{"formula": "GaSb", "sg": "F4̄3m, no. 216", "case": "slip by 1/6[112̄] on the (111) plane, in the glide set, under 3% compressive strain along the plane's normal, counting the work against that constant stress", "xc": "PBEsol on r2SCAN geometries", "remark": "not checked against measurements", "unstable stacking-fault energy, relaxed only along the normal [mJ/m²]": 1183, "generalised stacking fault energy at complete slip, with relaxation restricted to the normal direction [mJ/m²]": 59.1}